Computed values

Calculations on the reaction O-H* + SiH2Me2 → O-SiHMe2* + H2 (first ligand exchange) on α-cristobalite SiO₂(101) surface with 4.9 single silanol groups/nm² (periodic cell with a 1.63 nm² cross section) with HSE06-D3(BJ)//r2SCAN+rVV10 yield a computed gap of the thin slab with its surface states (before the step) of 7.75 eV, a highest occupied level of the slab (before the step, relative to vacuum) of -9.19 eV, a lowest unoccupied level of the slab (before the step, relative to vacuum) of -1.44 eV, a computed gap of the thin slab with its surface states (at the transition state) of 6.59 eV, a computed gap of the thin slab with its surface states (after the step, with any gaseous product gone) of 7.08 eV and a highest occupied level of the slab (after the step, with any gaseous product gone, relative to vacuum) of -8.32 eV.